According to r2SCAN, Hf2LiN3 [C2/m] (remark: doubtful) has an electron effective mass of 0.64 electron masses.
At the r2SCAN+rVV10 level, a two-dimensional structure of PtSnO4 [C2/m] (2-layer-thick film) (remark: doubtful) shows an electron effective mass of 0.68 electron masses.
According to PBEsol+D3(BJ), AuCuRb10O4Te2 [I4/mmm] (remark: doubtful) has an electron effective mass of 0.58 electron masses.
At the LDA level, Sb3AsSe8 [Cm] shows an electron effective mass of 0.28 electron masses.
According to r2SCAN, BeZn2TeSe2 [Cm] has an electron effective mass of 0.16 electron masses.
According to r2SCAN, AuRb2Cs3Sb2 [R-3m] has an electron effective mass of 0.22 electron masses.
At the r2SCAN level, NbTaZnSr3O9 [P3m1] shows an electron effective mass of 0.85 electron masses.
At the r2SCAN+D4 level, HgCd2S2Te [I-4m2] shows an electron effective mass of 0.07 electron masses.
At the optB88-vdW level, ZrHf3Cl8 [Cm] (remark: doubtful) shows an electron effective mass of 0.63 electron masses.
At the r2SCAN level, VCrRbCl6 [P312] (remark: doubtful) shows an electron effective mass of 5.09 electron masses.
According to r2SCAN, NaBH3 [P-1] has an electron effective mass of 0.65 electron masses.
At the r2SCAN level, Ca2NF [Fd-3m] shows an electron effective mass of 0.48 electron masses.
According to HISS, Ga2In3AsSb4 [Cm] has an electron effective mass of 0.03 electron masses.
According to r2SCAN, Cu4Zn2Si2TeSe7 [P1] has an electron effective mass of 0.12 electron masses.
At the r2SCAN level, MgRb2ClBr3 [Immm] shows an electron effective mass of 0.37 electron masses.
At the rSCAN level, Pb5S3Te2 [R-3m] (remark: doubtful) shows an electron effective mass of 0.18 electron masses.
According to SCAN+rVV10, Pd2K4Te3Se [Cm] has an electron effective mass of 0.53 electron masses.
According to PBEsol, a two-dimensional structure of ZrSHCl [R3m] (1-layer-thick film) has an electron effective mass of 2.42 electron masses.
According to rVV10, a two-dimensional structure of Y2CI2 [P-3m1] (2-layer-thick film) has an electron effective mass of 0.34 electron masses.
At the PBEsol level, Rb3CsTe2Cl8Br4 [P-4m2] shows an electron effective mass of 0.49 electron masses.
At the SCAN level, Mg5STe4 [I-4m2] shows an electron effective mass of 0.25 electron masses.
At the r2SCAN+rVV10 level, a sheet of MoTe2 [P-6m2] (2 layers) shows an electron effective mass of 0.58 electron masses.
At the PBEsol level, HfGeO4 [P-421m] shows an electron effective mass of 0.41 electron masses.
According to HSE06, AlIn4P4As [I-4m2] has an electron effective mass of 0.11 electron masses.